Crystal	Space group	Theory	Calculated E$_g$ (direct) [eV]
SrBi2O4	R-3m	M08-HX	5.606